First-principles data

At the r2SCAN meta-GGA level, BaIr$_{4}$B$_{4}$ (No. 86) shows an interband ε2 (0.5 eV) of 19, an interband ε2 (0.75 eV) of 17, an interband ε2 (1 eV) of 27, an interband ε2 (1.25 eV) of 23, an interband ε2 (1.5 eV) of 17 and an interband ε2 (2 eV) of 16.

According to r2SCAN meta-GGA, Na$_{3}$AlO$_{3}$ (No. 14) has an energy above hull of 25 meV/atom, a cohesive energy of 4.40 eV/atom and a density of 2.63 g/cm³.

According to r2SCAN meta-GGA, Li2CaMg2Si2 (R-3m) has an energy above hull of 15 meV/atom, a cohesive energy of 2.93 eV/atom and a density of 1.90 g/cm³.

At the r2SCAN+rVV10 level, C16H11Cl2NOS (P-1) shows a mean electron effective mass of 8.70 electron masses.